Neutral V_Mg (6-fold site) in Mg2Ca (P63/mmc) (supercell of 36 atoms) was studied in r²SCAN (remark: doubtful: the result may have an error that comes from the set-up or the analysis), where its mean outward shift of the defect site's first shell of neighbours equals -0.042 Å.
Within PBE, neutral V_As (site 2 of 2) in ordered AlP0.25As0.75 (Amm2) (supercell of 32 atoms) is found to have a mean outward shift of the defect site's first shell of neighbours of -0.215 Å and a largest shift of a host atom of 0.586 Å.
A neutral F vacancy in CaF2 (Fm-3m) (24-atom cell) was studied in PBE, where its mean outward shift of the defect site's first shell of neighbours equals 0.017 Å and its largest shift of a host atom equals 0.023 Å.
Within PBEsol, a neutral Zr vacancy (site 3 of 3) in Hf4Zr3Sn (Pmm2) (32-atom cell) is found to have a mean outward shift of the defect site's first shell of neighbours of -0.040 Å and a largest shift of a host atom of 0.140 Å.